First-principles data

rev-vdW-DF2//r²SCAN+rVV10 predicts that AlMe3 adsorbed on GaN(0001), with three Cl for every four top Ga atoms (coverage 0.95 per nm², reacted: split into AlC2H6Cl (with Cl from the surface, unbound) and CH3 (on Ga), 1 Al-C bond opened) (remark: not checked against measurements; the slab has an unscreened polarization field; counts from the monomer, though the vapour can be largely dimers; other products may be lower) has an energy change on reactive adsorption of the gas-phase molecule (negative if exothermic) of -1.06 eV. harmonic transition-state theory on RPBE//rev-vdW-DF2 predicts that CH3NH2(a) → CH2NH2(a) + H(a) on HfN(100)-Hf/N (remark: the program warned about an electronic state) has a log10 k_fwd (s⁻¹) at 200 °C of -3.4, a log10 k_fwd (s⁻¹) at 300 °C of -0.7, a log10 k_fwd (s⁻¹) at 400 °C of 1.1, a log10 of the backward rate constant in site⁻¹ s⁻¹ at 300 °C and unit coverages of -2.3 and a log10 of the reactive sticking coefficient at 300 °C of -12.9. r2SCAN predicts that Al substituting for Si at the coincidence interface of Si-terminated CoSi2(111) with Ru(0001) (substituting on the most open Si site, one solute atom per 0.86 nm², matched at 7:13 surface cells, rotated by 5.2°, Ru strained by 2% and 2%) (remark: not checked against measurements; an idealized interface, with no sites tried inside the Ru) has an energy change on moving the solute from a substitutional site in bulk CoSi2 to the segregation site of -0.32 eV. r2SCAN predicts that charge-compensated wurtzite Ga0.75Sc0.25N with 2.08% of the cation sites and 2.08% of the N sites vacant (stress-free, one quasi-random Ga35Sc12N47 cell, lowest unconstrained path found for polarization reversal in 48 formula units) (remark: not checked against measurements) has a switching barrier Eb of 83.6 meV per formula unit. LAK on r²SCAN geometries gives an O atom (bonded to 2 In and 2 Zn; 3.82 Å from the defect) at interstitial H (charge +1; as a hydroxyl; nearest metals Ga at 2.5 Å, In at 2.7 Å, Zn at 3.0 Å, In at 3.2 Å and Ga at 3.6 Å) in amorphous InGaZnO4 (cooled at 270 K/ps) (remark: such values missed their lab check; a learned potential made the glass) a ¹⁷O quadrupole coupling C_Q (eQV_zz/h) of -1.29 MHz. rev-vdW-DF2 predicts that the band of the O-H stretch of hydrogen-bonded OH bonded to Si (the higher in wavenumber of 2 such; one mode per cell) at the reacting site after the step O-H* + HfCp(NMe2)3 → O-Hf(C5H5)(NMe2)2* + HNMe2 on low-cristobalite SiO2(101) (single-silanol coverage: 4.9 nm⁻²) (1.6 nm² cell) (remark: such values missed their lab check in r2SCAN+rVV10; the product may have lower forms) has an ω_harm of 3344 cm^-1. scalar-relativistic r²SCAN predicts that a single gas-phase pair of neutral Mg and Os atoms (lowest electronic state found, spin-unrestricted) (remark: spin-contaminated, so the true ground state's may differ) has a number of excess majority-spin electrons at a distance of 0.7 Å of 0.00, a number of excess majority-spin electrons at a distance of 0.8 Å of 0.00 and a number of excess majority-spin electrons at a distance of 0.9 Å of 0.00. detailed balance with unit sticking on r²SCAN+rVV10//rev-vdW-DF2 predicts that AlI/NiAl(110) with mixed Al/Ni termination (remark: the same calculation in rev-vdW-DF2 missed its lab check on binding energies) has a desorption rate constant at 200 °C, log10(k/s⁻¹) of -14.4, a desorption rate constant at 300 °C, log10(k/s⁻¹) of -9.1 and a desorption rate constant at 400 °C, log10(k/s⁻¹) of -5.4. CCSD(T)//ωB97X-D3(BJ) predicts that gaseous SeMe(iPr) (name: isopropyl(methyl)selenium) (remark: not checked against measurements; the ion is at best metastable) has an adiabatic electron affinity for forming the anion as weakly bound fragments of -0.58 eV and a negative-ion vertical detachment energy (ion made up of loosely held fragments) of 1.95 eV. r²SCAN+rVV10 gives the reaction Ru(tmm)(CO)3 → Ru(tmm)(CO)2* + CO* (Ru(tmm)(CO)3 = tricarbonyl(trimethylenemethane)ruthenium) at a full inhibitor layer of 1,3-dimethylimidazol-2-ylidene (bound by IMe → C5H7N2* + ½ H2; 3.4 per nm²) on clean copper (111) surface (1.48 nm² cell) (remark: not checked against measurements) an energy change of reaction from isolated reactants to adsorbed products of -0.30 eV. optB88-vdW//rev-vdW-DF2 gives iodine loss from adsorbed SiI3 (SiI3* → SiI2* + I*) on the Si/Ti-terminated C54-TiSi2(131) slab with bulk axes a < b < c (remark: the same calculation in rev-vdW-DF2 missed its lab check; the path may rise further; the barrier may be far too high, as the path may not begin at the reactant's lowest pose; only an estimate, as no saddle converged; further bonds break past the saddle) an Ea from the adsorbed reactant of 0.35 eV. r²SCAN+rVV10 on r²SCAN geometries predicts that an extra Ru atom in amorphous SiOₓ with x = 1.5 (charge +1, Fermi level at mid-gap, mean over cells' lowest sites) (remark: not checked against measurements; the glass is a bond-switching model) has an E_sol vs. bulk Ru of 2.50 eV and an E_sol vs. isolated Ru atom of -4.17 eV. HSE06 predicts that F_O in amorphous In-Ga-Zn-O (In:Ga:Zn = 1:3:2) (at an O site originally bonded to Ga at 1.84 Å, Zn at 1.89 Å, In at 2.16 Å) (remark: a learned potential made the glass; not checked against measurements; one site in one model; may include the glass's own relaxation; the ion has left its site, so it's more like an interstitial near a neutral vacancy) has a (+1/−1) defect level below the bottom of the conduction band of -0.33 eV. transition-state theory on CCSD(T)//PBE0-D3(BJ) gives the gas-phase reaction SnH3Ph → SnH2 + C6H6 (remark: not checked against measurements) a log10 k∞ (s⁻¹) at 200 °C of -10.7, a log10 k∞ (s⁻¹) at 300 °C of -6.6 and a log10 k∞ (s⁻¹) at 400 °C of -3.7. ωB97M-V/SMD//B3LYP-D4 gives In–N bond cleavage in In(OH)2(H2O)-NHIn(OH)2(H2O) (a cluster model of InN) by H3PO4 in aqueous solution (3 further explicit waters, etchant at 1 mol/L, a path on which the metal first binds the new group) (remark: this method missed its lab check; includes the metal's uptake of water; the metal may hold too few waters; forms with a further bridge, which can be much lower, were left out) a ΔG of the product complex vs. separated reactants (25 °C) of -75.9 kJ mol⁻¹. HSE06 predicts that a pair made of H in an interstitial position and a Zr substitutional on Hf in m-HfO2 (net spin 1 μB at charge 0 and 0 μB at charge -1, in a metastable form at charge -1) (remark: one charge is never the lowest (negative U); a lower electronic state was found; such energies were too low in their lab check) has an E_opt (vertical), electron photoionization to the conduction band from charge -1 of 0.97 eV.